Simulation summary

| compound | symmetry | system | theory | remark | result | measured |
|---|---|---|---|---|---|---|
| CdZnSSe | Pmm2 | - | PBEsol | - | directionally averaged hole effective mass (harmonic mean) 0.235 mₑ | - |
| iodic anhydride | P2_1/c | biaxial ε∥ = -1.5%, (010) plane | PBEsol | doubtful | directionally averaged hole effective mass (harmonic mean) 2.736 mₑ | - |
| BaPbZr2O6 | Amm2 | biaxial ε∥ = +4.5%, (001) plane | PBEsol | doubtful | directionally averaged hole effective mass (harmonic mean) 1.436 mₑ | - |
| KAgCl2 | P-3m1 | - | rSCAN | - | directionally averaged hole effective mass (harmonic mean) 1.570 mₑ | - |
| RbLiSe2 | P6_3/mmc | - | PBE+D4 | - | directionally averaged hole effective mass (harmonic mean) 0.907 mₑ | - |
| GeHf2N4 | Pm | - | PBE | doubtful | directionally averaged hole effective mass (harmonic mean) 2.295 mₑ | - |
| Hf3Si3N8 | P31c | on the lattice of Ge3Si3N8 | MS2 | - | directionally averaged hole effective mass (harmonic mean) 1.875 mₑ | - |
| Ba2ZrTiO6 | Amm2 | +1% uniaxial strain along [100] | LDA | doubtful | directionally averaged hole effective mass (harmonic mean) 1.281 mₑ | - |
| NaLiTa2O6 | R3 | - | PBE | - | directionally averaged hole effective mass (harmonic mean) 2.597 mₑ; Voigt–Reuss–Hill shear modulus 71.63 GPa; aggregate Young's modulus Y (VRH) 175.6 GPa; C11 204.5 GPa; C12 41.05 GPa | - |
| AlB3As4 | P-43m | - | rSCAN | - | directionally averaged hole effective mass (harmonic mean) 0.218 mₑ | - |
| baria | P4/nmm | - | LDA | - | directionally averaged hole effective mass (harmonic mean) 1.550 mₑ | - |
| GeSi2N4 | Cc | biaxial ε∥ = -2%, (001) plane | PBEsol+D3(BJ) | doubtful | directionally averaged hole effective mass (harmonic mean) 1.248 mₑ | - |
| Cs3KAg2Bi2 | Pm | - | mBJ | doubtful | directionally averaged hole effective mass (harmonic mean) 2.460 mₑ | - |
| InSc3AlN5 | Cm | - | vdW-DF | - | directionally averaged hole effective mass (harmonic mean) 0.689 mₑ | - |
| In2GaAlN4 | P3m1 | biaxial ε∥ = -1.6%, (0001) plane | PBEsol | - | directionally averaged hole effective mass (harmonic mean) 0.378 mₑ; strain energy 6.818 meV/atom; avg. in-plane stress (+ = tension) -5.201 GPa | - |
| In2Ga2SSe3 | - | freestanding sheet, strained -0.75% along both in-plane axes | PBEsol | doubtful | directionally averaged hole effective mass (harmonic mean) 2.937 mₑ | - |
| GeSi3O8 | Pmmm | - | LDA | - | directionally averaged hole effective mass (harmonic mean) 1.242 mₑ | - |
| La2YLuO6 | P3m1 | +0.5% uniaxial deformation along [11-20] | revPBE | doubtful | directionally averaged hole effective mass (harmonic mean) 3.760 mₑ | - |
| InGa2BN4 | Cm | - | PBE+D3(BJ) | - | directionally averaged hole effective mass (harmonic mean) 0.417 mₑ | - |
| MnPO3 | C2/m | - | PBE | doubtful | directionally averaged hole effective mass (harmonic mean) 2.812 mₑ | - |
| delafossite InCuO2 | - | under an applied pressure of 1.5 GPa | LDA | doubtful | directionally averaged hole effective mass (harmonic mean) 3.158 mₑ | - |
| In2GaAl2P5 | Cm | - | optB88-vdW | - | directionally averaged hole effective mass (harmonic mean) 0.266 mₑ | - |
| Zn2SSe | P-4m2 | - | PBE | - | directionally averaged hole effective mass (harmonic mean) 0.287 mₑ | - |
| NbReS2Se2 | Cm | - | LDA | - | directionally averaged hole effective mass (harmonic mean) 0.770 mₑ | - |
| GeSi11 | Pmm2 | +1% uniaxial deformation along [010] | LDA | - | directionally averaged hole effective mass (harmonic mean) 0.212 mₑ; strain energy 0.976 meV/atom; applied uniaxial stress (σ > 0 for tension) 1.567 GPa | - |
| Ga2AlN3 | Immm | -0.5% uniaxial deformation along [001] | optB88-vdW | - | directionally averaged hole effective mass (harmonic mean) 0.581 mₑ | - |
| BaPb2Sn3O9 | P4/mmm | - | PBEsol | doubtful | directionally averaged hole effective mass (harmonic mean) 1.711 mₑ | - |
| Mo4SSe5Te2 | Pm | - | PBE+D3(BJ) | - | directionally averaged hole effective mass (harmonic mean) 1.152 mₑ | - |
| lead zirconate titanate 50/50 | Amm2 | - | PBE | - | directionally averaged hole effective mass (harmonic mean) 0.571 mₑ | - |
| Sc2GaAlO6 | P-6m2 | biaxial ε∥ = -3%, (0001) plane | LDA | - | directionally averaged hole effective mass (harmonic mean) 1.241 mₑ; avg. in-plane stress (+ = tension) -12.55 GPa | - |
| 4H-Si | P63/mmc | +2% biaxial strain in the (11-20) plane | GFN1-xTB (tight binding) | - | directionally averaged hole effective mass (harmonic mean) 0.403 mₑ; strain energy 8.995 meV/atom; avg. in-plane stress (+ = tension) 3.173 GPa | unstrained Si (phase not stated): hole mass = 0.16 m_e (smallest effective mass) |
| HfMoO5 | I4mm | - | r2SCAN | doubtful | directionally averaged hole effective mass (harmonic mean) 1.547 mₑ | - |